Simulation summary

We ran r²SCAN on O on C's site next to Ti on Si's site in 4H-SiC in P63mc (4H polytype, charge +2, on the C site with 4 Si at 1.88 to 1.90 Å and the Si site with 4 C at 1.88 to 1.89 Å) and found that its Si Bader charge averaged over 3 atoms located 2.4 Å from the center of the defect is 2.76 e, its q_Bader(C) for one atom 2.5 Å from the defect center is -2.46 e, its C Bader charge averaged over 2 atoms located 2.6 Å from the center of the defect is -2.44 e, its q_Bader(C) for one atom 2.9 Å from the defect center is -2.71 e, its C Bader charge averaged over 2 atoms located 3.1 Å from the center of the defect is -2.72 e and its C Bader charge averaged over 2 atoms located 3.2 Å from the center of the defect is -2.73 e.